an adlayer of CH3 on Al-terminated RuAl(100), 1.07 nm² cell by RPBE//rev-vdW-DF2 (remark: not checked against measurements) -> integral adsorption energy per adsorbate at 0.9 nm⁻² (negative if bound) -2.03 eV, integral adsorption energy per adsorbate at 2.8 nm⁻² (negative if bound) -1.99 eV, integral adsorption energy per adsorbate at 5.6 nm⁻² (negative if bound) -1.90 eV, integral adsorption energy per adsorbate at 6.5 nm⁻² (negative if bound) -1.82 eV, integral adsorption energy per adsorbate at 7.4 nm⁻² (negative if bound) -1.74 eV, integral adsorption energy per adsorbate at 8.4 nm⁻² (negative if bound) -1.62 eV
non-crystalline HfO2 with 6.7 surface OH groups per square nanometer, reaction C6H6N* + H* → aniline at a full inhibitor layer of aniline (bound by aniline + OH* → C6H6N* + H2O; 4.2 per nm²), slab cell with a surface area of 1.19 nm² by optB88-vdW//r²SCAN+rVV10 (remark: r2SCAN+rVV10 missed its lab check on layers' densities and losses; one patch of a glass that a learned potential made; other bonds change too) -> ΔE_r (gaseous product desorbed) 1.06 eV, energy cost of desorbing the volatile by-product 1.56 eV
Pt2Al3 in P-3m1, jump of one matrix aluminum atom into an adjacent vacant aluminum site, initial site Al 1a, final site Al 2d, hop distance 3.04 Å, jump vector [0.33, 0.67, -0.35] in crystal coordinates by LAK + a wind-force scattering model (remark: the same calculation in r2SCAN missed its lab check; its sign is often wrong in transition metals) -> electromigration wind-force coefficient K, Z*_wind × ρ, with j parallel to the jump vector (negative = force in the direction of electron flow) -52 micro-ohm cm
Pca2₁ HfO2 with 6.25% Al on cation sites, compensated by vacancies on 1.56% of O sites, coherently strained (001) film, -3% biaxial, disorder represented by one Hf30Al2O63 quasirandom cell, single ferroelectric domain, 1-axis long, 3-axis parallel to the fluorite-referenced polarization by r²SCAN+rVV10 (remark: not checked against measurements) -> piezoelectric stress coefficient e33 -0.08 C/m2, piezoelectric stress coefficient e31 -0.02 C/m2, piezoelectric stress coefficient e32 -1.52 C/m2, piezoelectric stress coefficient e15 0.18 C/m2, piezoelectric stress coefficient e24 1.06 C/m2
polar orthorhombic (Pca21) HfO2 with Si on 6.25% of the cation sites, (111) film at -1% biaxial strain, one quasi-random Hf30Si2O64 cell by DFT-LDA (remark: not checked against measurements) -> mean static k value at fixed strain 22.2, static relative permittivity ε_r along the film normal at constant strain 22.3, tr(ε_∞)/3 5.06, ε_a at fixed strain (static, long axis) 18.5, static dielectric tensor component ε_22 at constant strain 24.3, static dielectric tensor component ε_33 at fixed strain, with 3 along the polar axis c 23.8
non-crystalline SiO2 carrying 4.1 OH per nm² of surface, C atom (bonded to H, 2 C and Mg; one of 6 alike) of intact adsorbed MgCp2, at a coverage of 0.69/nm² by PBEsol ΔSCF on r²SCAN+rVV10 geometries (remark: its lab check passed, but had no case like this; one small patch, and a learned potential made the glass; the surface is metastable, as it has a lower form; partly dissociated, with a bond stretched by over 18%) -> C 1s core ionization energy (relative to the vacuum level of the surface with no adsorbate, calibrated using one experimental peak) 288.87 eV
gas-phase dissociative ionization e⁻ + RhCp(C2Me2) → RhCp⁺ + MeC≡CMe + 2 e⁻, C2Me2: 2-butyne by B2GP-PLYP-D3(BJ)//ωB97X-D3(BJ) (remark: not checked against measurements) -> 0 K thermochemical threshold energy 9.40 eV
amorphous InGaZnO4 of low density (5.24 g/cm³), Ga atom (bonded to 5 O; 2.37 Å from the defect) at interstitial H (charge -1; as a hydroxyl; nearest metals Ga at 2.4 Å, Zn at 2.5 Å, Ga at 3.1 Å, Ga at 3.6 Å and Zn at 3.6 Å) by LAK on r²SCAN geometries (remark: such values missed their lab check; a learned potential made the glass; it may ionize in a larger cell; metals trap two of the electrons, and in HSE06 such forms are almost never as stable as charge +1; includes a lasting rearrangement of the glass; the sign means little, as η is near 1) -> ⁷¹Ga quadrupolar coupling constant C_Q 10.7 MHz
gaseous InH2Br, name: bromodihydridoindium by ωB97M-V without VV10//ωB97X-D3(BJ) (remark: not checked against measurements) -> static isotropic electronic polarizability α_iso 8.95 Å³
m-zirconium(IV) oxide, nearest-neighbor O(i)–O(i) pair, charge -2, atom: Zr with 9 O at 2.08 to 2.74 Å, 2.1 Å from the defect by DFT (r2SCAN) -> net Bader charge on Zr in the ground state 2.64 e, Bader charge difference Δq of Zr (defective minus pristine crystal) -0.02 e
CH2NH adsorbed on Ni(111) by RPBE//rev-vdW-DF2 (remark: the same calculation in rev-vdW-DF2 missed its lab check) -> ΔE_ads (negative for stable adsorption) -0.40 eV, ΔE_form with CH4, NH3 and H2 gases as the energy reference 2.05 eV
the gas-phase reaction MoH2Cp2 + C6H5OH → MoH(OC6H5)Cp2 + H2, second reactant: a molecular model of a phenolic hydroxyl; surface modeled: an oxidised carbon mask, or a resist by ωB97X-D3(BJ) -> activation entropy at 298 K and 1 bar relative to the separated reactants on the singlet surface -168.6 J/(mol K), ZPVE term in the enthalpy barrier for the singlet channel with respect to infinitely separated reactants -12.9 kJ/mol
β-Si3N4 in P63/m, O on N's site next to P on Si's site, in its lowest form at each charge by hybrid DFT (HSE06) (remark: not checked against measurements) -> ΔE_f (q = 0) at a hydrostatic volume change ΔV/V_0 = -1.5% -3 meV, ΔE_f (q = 0) at a hydrostatic volume change ΔV/V_0 = +1.5% -9 meV, change in defect formation energy at -2% biaxial strain in the (001) plane for charge state 0 165 meV, change in defect formation energy at +2% biaxial strain in the (001) plane for charge state 0 -276 meV, change in defect formation energy at -1% strain under uniaxial stress along [100] for charge state 0, most favorable orientation -16 meV, change in defect formation energy at +1% strain under uniaxial stress along [100] for charge state 0, most favorable orientation -72 meV
bare Cu(111) surface, surface Cu atom (bonded to 9 Cu, and to As of the adsorbate; 0.1 Å above the adsorbate-free surface's top heavy atom) beside intact adsorbed AsH3, at a coverage of 1.14/nm² by PBEsol ΔSCF on r²SCAN+rVV10 geometries (remark: its lab check passed, but had no case like this) -> E_B(Cu 2p3/2) (E_F = 0, calibrated to one experimental line) 932.98 eV, Cu 2p3/2 chemical shift referenced to the substrate's own Cu 2p3/2 line 0.17 eV
a-In-Ga-O (cation ratio In:Ga = 1:2), O atom (bonded to 3 Ga; 3.42 Å from the defect) at interstitial H (charge -1; as H on metal; nearest metals Ga at 1.5 Å, Ga at 2.1 Å, In at 2.8 Å, Ga at 2.8 Å and In at 2.9 Å) by LAK on r²SCAN geometries (remark: such values missed their lab check; a learned potential made the glass; usually not the lowest form at this charge) -> ¹⁷O NMR quadrupolar coupling parameter C_Q 3.91 MHz
rutile MgF2 in P42/mnm, interstitial H by r²SCAN with HSE06 band edges (remark: such peaks were too low in GaN) -> vertical emission energy for radiative hole capture by the -1 state 3.64 eV